[optB88-vdW//rev-vdW-DF2] reaction Rh(Me-amd)(CO)2* → Rh(Me-amd)(CO)* + CO* on Rh(111) precovered with 23.5 B per nm², 1.57 nm² cell, Me-amd: N,N'-dimethylacetamidinate (remark: the same calculation in rev-vdW-DF2 missed its lab check on clean surfaces' barriers; the surface itself rearranges; an adsorbed state may be short-lived; the layer has a lower arrangement that the search missed; the search may have missed a lower arrangement of the layer): forward barrier E_a,fwd, referenced to the adsorbed reactant = 1.40 eV
[a mean-field microkinetic model on optB88-vdW//rev-vdW-DF2 (worse than guessing on published processes)] thermal ALD of Pt on Pt(111) from Pt(acac)2, then O2, doses: 10 Pa for 2 s then 100 Pa for 10 s, with 5 s purges, acac: acetylacetonate (remark: this model missed its lab check; the model has no sink for the precursor's carbon, so any that stays limits growth; no sign that the precursor is stable): high-temperature end of the ALD window for a scan from 50 to 400 °C = 350 °C
[HISS] tetragonal STO, osmium-on-titanium substitution, overall spin moment 2 μB when the defect charge is +2, 3 μB when it is +1 (remark: depends on the cell's size; may include a distortion of the host itself; such values missed their lab check): photon energy of vertical emission on electron capture at charge +2, if radiative = 1.59 eV, vertical photoionization energy for electron emission from charge state +1 = 3.58 eV, vertical emission energy for radiative hole capture at charge state +1 = 0.47 eV, Franck-Condon photoionization energy for hole release from charge +2 = 2.47 eV
[rev-vdW-DF2] CH3CH2OH* → CH2CH2OH* + H* on Ir(111) precovered with 2.9 CH2CHCH2/nm², surface cell area 1.03 nm² (remark: this method missed its lab check on clean surfaces' barriers; it binds differently on the clean surface): TS energy shift, covered minus clean surface, gas-referenced = 0.43 eV
[RPBE//r2SCAN+rVV10] rearranged, initially bare monoclinic ZrO2(001) surface at an adsorbed HF coverage of 5.6 nm⁻², removal of one surface atom as ZrF4(g), 1.07 nm² surface cell (remark: not checked against measurements; a rebuilt layer, which a real surface needn't reach; an upper bound): energy of removal at the most favourable site found, using surface ligands where any are needed = 2.31 eV
[HSE06] beta-silicon nitride, pair made of a hafnium-on-silicon substitution and the nitrogen vacancy, 3-fold Si-coordinated N site, mean distance 1.74 Å, total magnetic moment 0 μB for q = -1 and 1 μB for q = -2, metastable configuration for q = -1 (remark: such values missed their lab check): E(q = -1, R_eq of q = -2) − E(q = -1, R_eq of q = -1) = 0.67 eV, S_HR in charge state -1, from the geometry of charge state -2 = 13, effective phonon energy ħΩ in charge state -1, along the -1/-2 configuration coordinate = 40 meV, E(q = -2, R_eq of q = -1) − E(q = -2, R_eq of q = -2) = 0.65 eV, S_HR in charge state -2, from the geometry of charge state -1 = 13, effective phonon energy ħΩ in charge state -2, along the -1/-2 configuration coordinate = 39 meV
[r2SCAN+rVV10//rev-vdW-DF2] NO adsorbed on Cl-precovered Ru(0001) with 5.9 Cl atoms per nm², surface cell area 1.02 nm² (remark: the same calculation in rev-vdW-DF2 missed its lab check on clean surfaces): adsorption energy E_ads (negative = bound) = -2.62 eV, ΔΔE_ads vs. clean surface (positive = weaker binding) = 0.28 eV
[r2SCAN] 4H-silicon carbide, pair made of a magnesium-on-silicon substitution and a titanium-on-silicon substitution, 4H polytype, charge -2, C1 symmetry, local vibrational mode: the 4th highest of 5, mostly of atoms other than the defect's Mg, in a phonon gap (remark: its lab check passed, but had no case like this): harmonic vibrational frequency = 699 cm⁻¹, ω_harm (²⁶Mg substituted for ²⁴Mg at the defect Mg) = 697 cm⁻¹
[ωB97X-D3(BJ)] gas-phase formation of Al(C2H5)2(PH2) and C2H6 from Al(C2H5)3 and PH3 by protonolysis: Δ_rS(298 K, 1 bar) = 4.2 J/(mol K), ΔZPE_rxn = 10.4 kJ mol⁻¹
[TASK on r2SCAN geometries] Ge-substituted AlAs (F-43m, 1.56% Ge occupancy on the Al site, 3.4×10²⁰ cm⁻³), periodic charge-neutral doping, pristine r2SCAN lattice constants, SOC not included (remark: not checked against measurements; other states lie between the host-like edges): computed doping-induced band gap change between the host-like band edges = -0.006 eV
[rev-vdW-DF2//r2SCAN+rVV10] fully OH- and H-capped GaAs(110), with one OH atop each uppermost Ga and one H atop each uppermost As, etch step *Ga + *OH + HCl(g) → *Ga-Cl + H2O(g) (HCl turning OH into H2O), 1.35 nm² surface cell (remark: not checked against measurements; a higher saddle may lie on the way; the saddle covers only a later part of the step; the saddle covers only part of the step; the surface is metastable, as it has a lower form): reverse activation energy from the adsorbed products = 0.54 eV
[r2SCAN+rVV10] bare (100)-oriented silicon surface with asymmetric dimers in a primitive (2×2) pattern, N atom (bonded to 2 C and Ta) of intact adsorbed Ta(NtBu)(NEt2)3, at a coverage of 0.42/nm² (remark: at best metastable, as a reacted form is lower): shortest N-C bond distance = 1.47 Å, maximum bond distance r_max(N–C) = 1.48 Å, N–Ta bond length = 2.01 Å, vertical distance above the highest heavy atom of the adsorbate-free surface = 3.6 Å
[r2SCAN+rVV10] BPSG with an atomic ratio B:P:Si = 3:2:14 (modeled as Si28B6P4O75), reaction P-O + H2S → P-SH + H-O of one molecule with one P-O bond, one typical scissile bond of 1.56 Å, first coordination shell of the attacked P: 4 O, of the leaving O: 1 P and 1 Si subtending 134° (remark: the glass is a bond-switching model): change in zero-point energy on forming the prereaction complex from the gas-phase molecule and the empty glass = 0.11 eV, reaction-energy zero-point correction ΔZPE (free gas and pristine glass as reference) = 0.14 eV
[ωB97M-V//ωB97X-D3(BJ)] gas-phase dissociation Ge(Me-amd)2 → Ge(Me-amd) + Me-amd, Me-amd: N,N'-dimethylacetamidinato (remark: not checked against measurements): dissociation energy at 0 K = 3.07 eV
[HSE06] diamond (carbon), calcium substitutional, defect charge +2, spin magnetic moment 2 μ_B (remark: rough, as its spin state depends on the k-points): on-site spring constant k_min of calcium in the most compliant direction = 20.2 eV/Å², intermediate principal value of the onsite force-constant tensor Φ_ii of the calcium atom = 20.4 eV/Å², on-site spring constant k_max of calcium in the direction of greatest stiffness = 24.4 eV/Å²
[RPBE ΔSCF on r2SCAN+rVV10 geometries] bare (100) face of TiN, Cl atom (bonded to Ti of the surface; one of 2 alike) of reacted GaCl3 (split into ClGa (on Ti) and 2 × Cl (on Ti)), at a coverage of 0.86/nm² (remark: its lab check passed, but had no case like this; other products may be lower): Cl 2p3/2 binding energy (referenced to the Fermi level, calibrated to one measured line) = 198.43 eV
[HSE06] MgZn7Se8 [F-43m], interstitial Mo, an ordered alloy, with the pure elements as reservoirs (remark: a lower state may be missing; a hybrid suits this metal reservoir poorly; not checked against measurements): E_form (E_F at midgap) = 3.53 eV, equilibrium charge state for a mid-gap Fermi level = 2 e, charge-state +3 formation energy (E_F at the VB maximum) = 0.34 eV, charge-state +2 formation energy (E_F at the VB maximum) = 1.03 eV, charge-state +1 formation energy (E_F at the VB maximum) = 2.46 eV, charge-state 0 formation energy (E_F at the VB maximum) = 4.72 eV
[r2SCAN] a-In-Ga-O (cation ratio In:Ga = 3:1), In atom (bonded to 5 O; to 6 O without the defect; 2.43 Å from the defect) at interstitial H (charge -1; as a hydroxyl; nearest metals Ga at 2.3 Å, In at 2.4 Å, Ga at 2.6 Å, In at 2.6 Å and In at 3.4 Å) (remark: not checked against measurements; a learned potential made the glass; it may ionize in a larger cell; metals trap two of the electrons, and in HSE06 such forms are almost never as stable as charge +1; without the cell's charged background, about 0.2 eV higher per unit of positive charge; with the core hole its sign may differ): In 1s BE shift (initial state only) vs. mean In BE of the defect-free film = -0.06 eV, In 1s BE shift (initial state only, same atom, defective minus pristine) = -0.09 eV
[HSE06 ΔSCF on r2SCAN+rVV10 geometries] α-cristobalite SiO2(101) with 4.9 NH2 per nm², O atom (in C4H10AlO; bonded to C and Al; accepting an H bond from N) of the adsorbed product of the step N-H* + AlMe2(OiPr) → N-AlMe(OiPr)* + CH4, coverage 0.61 per nm² (remark: its lab check passed, but had no case like this; one of several forms of this termination; the surface is metastable, as it has a lower form; the product may have lower forms): O 1s core ionization energy (relative to the vacuum level of the surface with no adsorbate, calibrated using one experimental peak) = 535.00 eV, O 1s CLS relative to the substrate component = -1.30 eV
[r2SCAN+rVV10] a free-standing (001) film of 6 cation layers cut from monoclinic (P21/c) Hf0.5Zr0.5O2, Hf and Zr in alternate planes, 2×1 cell, bare, doped with 1 Si for Hf per 53 Å² cell, dopants in the second cation layer at the face with the lower vacuum level before doping (remark: not checked against measurements): average ECN of Si = 4.0, mean Si bond distance = 1.672 Å, average net Bader charge per Si atom = 3.20 e, average change in the vectors between bonded atoms far from any dopant = 0.06 Å
[CCSD(T)//ωB97X-D3(BJ)] electron-impact fragmentation of WOCl4(AsH3) gas into the anion WOCl4⁻ and the cation AsH3⁺ (remark: not checked against measurements; some of this molecule's thresholds have a large triples correction): E_th (thermochemical, 0 K) = 6.31 eV
[r2SCAN molecular dynamics] non-crystalline HfO2 bearing 6.7 OH nm⁻², then with Br in place of OH at 6.7 nm⁻², recoil ejection of HfBr2 from the surface, HfBr2 launched outward along the surface normal with 11.31 eV, all its atoms moving at one velocity, 2 Hf-O and 1 Hf-Br surface bonds, Hf 2.07 Å below the highest atom, 1.19 nm² cell at 0 K, single run (remark: may be off, as the trajectory didn't conserve energy well; a learned potential made the glass): ejection angle from the surface normal as the HfBr3O clears the surface = 14 degrees, in-plane COM kinetic energy of the outgoing HfBr3O as it escapes the surface = 0.13 eV, kinetic part of the HfBr3O rovibrational energy at escape = 1.17 eV, slab kinetic energy at the moment of HfBr3O escape = 0.72 eV, largest displacement of any substrate atom when the HfBr3O fragment breaks free of the surface = 0.76 Å
[r2SCAN] hexagonal germania, pair made of a phosphorus-on-germanium substitution and the germanium vacancy, charge -1, C1 symmetry, local vibrational mode: the 3rd highest of 6 found about its light atoms, in a phonon gap (remark: further local modes may be missing): fraction of the mode's kinetic energy localized on the defect's P atom = 0.29, fractional contribution to the kinetic energy of the mode from one oxygen atom located 1.59 Å from the defect phosphorus = 0.21, fractional contribution to the kinetic energy of the mode from one oxygen atom located 1.60 Å from the defect phosphorus = 0.20, fractional contribution to the kinetic energy of the mode from one oxygen atom located 1.56 Å from the defect phosphorus = 0.14, mode KE fraction on one nearby Ge = 0.05, angle of the mode eigenvector to the crystallographic c axis at the defect's phosphorus atom = 53 degrees
[LAK on r2SCAN geometries] amorphous multicomponent oxide with In, Ga and Zn cations in a mole ratio of 3:2:1, O atom (bonded to 3 In and 1 Zn; 2.54 Å from the defect) at an O vacancy holding one H (charge -1; as H on metal; the missing O was bonded to 2 In and 1 Ga; nearest metals Ga at 1.7 Å, In at 1.8 Å, In at 2.2 Å, Ga at 3.1 Å and Ga at 3.4 Å) (remark: such values missed their lab check; a learned potential made the glass; it may ionize in a larger cell; metals trap two of the electrons, and in HSE06 such forms are almost never as stable as charge +1): ¹⁷O quadrupole coupling C_Q (eQV_zz/h) = -1.25 MHz
[r2SCAN with half a core hole] a-In-Ga-O (cation ratio In:Ga = 1:2), O atom (neighbours Ga at 1.87 Å (which has 4 O), Ga at 1.91 Å (4 O), Ga at 1.93 Å (4 O)), defect-free quenched configuration #2, spectral broadening 1 eV, measured ZnO peak used as the energy calibration standard (remark: such values missed their lab check; a learned potential made the glass): O K-edge absorption threshold (taken at a cross-section of 0.25 Mb) = 533.11 eV, E_centroid (O K-edge XAS, 528–548 eV) = 539.13 eV, E_peak (O K-edge XAS, peak 1 of 2) = 535.6 eV, O K-edge photoabsorption peak location (no. 2 of 2) = 538.4 eV
[ωB97M-V/C-PCM//B3LYP-D4] cleavage of the Si–H bond in the silicon cluster model SiH(SiH3)F–H by HF in aqueous solution, explicit solvation by 3 further H2O, 1 mol dm⁻³ etchant, by an associative mechanism (remark: this method missed its lab check): reactant-complex free energy at 25 °C, referenced to the free reactants = 27.7 kJ mol⁻¹, ΔG(INT) vs. separated reactants (adduct, 25 °C) = 45.9 kJ mol⁻¹, free energy of the second transition state (Si–H bond breaking and hydrogen transfer) with respect to the isolated reactants at 25 °C = 65.7 kJ mol⁻¹, Gibbs free energy of the product complex relative to the separated reactants at 25 °C = -68.5 kJ mol⁻¹
[HSE06 ΔSCF on r2SCAN+rVV10 geometries] OH-terminated amorphous Ta2O5 (4.7 OH nm⁻²), Cl atom (in Cl4Ta; bonded to Ta; accepting an H bond from O; one of 4 alike) of the adsorbed product of the step O-H* + TaCl5 → O-TaCl4* + HCl, at a coverage of 0.79/nm² (remark: its lab check passed, but had no case like this; one small patch, and a learned potential made the glass; the surface is metastable, as it has a lower form; the product may have lower forms): Cl 2p3/2 core ionization energy (relative to the vacuum level of the surface with no adsorbate, calibrated using one experimental peak) = 203.73 eV
[G0W0@ωB97X-D3(BJ)//ωB97X-D3(BJ)] gaseous GaCl(NEt2), name: chloro(diethylamido)gallium (remark: not checked against measurements): binding energy of occupied level 1, counted from the highest, with levels of like energy grouped = 8.3 eV, binding energy of occupied level 2, counted from the highest, with levels of like energy grouped = 8.6 eV, binding energy of occupied level 3, counted from the highest, with levels of like energy grouped = 11.3 eV, binding energy of occupied level 4, counted from the highest, with levels of like energy grouped = 11.5 eV, binding energy of occupied level 5, counted from the highest, with levels of like energy grouped = 11.5 eV, binding energy of occupied level 6, counted from the highest, with levels of like energy grouped = 11.9 eV
[transition-state theory with Eckart tunneling on ωB97M-V//ωB97X-D3(BJ)] abstraction reaction W(CH3)6 + CH3 → W(CH2)(CH3)5 + CH4 in the gas phase (remark: not checked against measurements): log10(k_∞/k_coll) at 100 °C = -8.1, log10(k_∞/k_coll) at 200 °C = -7.3, log10(k_∞/k_coll) at 300 °C = -6.7, log10(k_∞/k_coll) at 400 °C = -6.3
[harmonic transition-state theory on optB88-vdW//rev-vdW-DF2] Cl loss from adsorbed AlCl3 to give AlCl2* and Cl* on the Al/Ir termination of IrAl(110) after preadsorption of 9.8 F atoms nm⁻², surface cell area 1.02 nm² (remark: the same calculation in rev-vdW-DF2 missed its lab check on clean surfaces' barriers; the layer has a lower arrangement that the search missed; the surface itself rearranges; counts from the reactant's rearranged layer; the search may have missed a lower arrangement of the layer; may include a further rebuilding of the surface; any barrier to entering the layer is left out; may be too fast, as any rise to the separated fragments isn't counted): log10 of the reactive sticking probability at 300 °C, assuming no blocking by the layer = 0.0
[rev-vdW-DF2//r2SCAN+rVV10] Zr(NMe2)4 adsorbed on hydroxylated bixbyite In2O3(111), with 3.4 bridging OH per nm², coverage 0.56 per nm², reacted: ZrC8H25N4 (with H from the surface, on In and O) (remark: not checked against measurements; other products may be lower): reactive adsorption energy E_ads vs. gas-phase adsorbate (more negative = stronger binding) = -2.31 eV
[ωB97M-V/SMD//B3LYP-D4] hydrolytic cleavage of the Ge–O bond in a Ge(OH)F2-OSiH3 cluster representing the oxide of SiGe in water, in neat water with 3 additional explicit waters, associative route (remark: this method missed its lab check): electronic energy ΔE of the prereaction complex referenced to the free reactants = -32.3 kJ mol⁻¹, electronic energy of INT1 (adduct) relative to the isolated reactants = -71.3 kJ mol⁻¹, ΔE_el(TS2, Ge–O formation) vs. separated reactants = -49.7 kJ mol⁻¹, electronic energy of the adduct intermediate IM2 with respect to the separated reactants = -72.3 kJ mol⁻¹, electronic energy of TS3 (2 H transfers) relative to the separated reactants = -44.6 kJ mol⁻¹, electronic energy of INT3 (adduct) relative to the separated reactants = -45.3 kJ mol⁻¹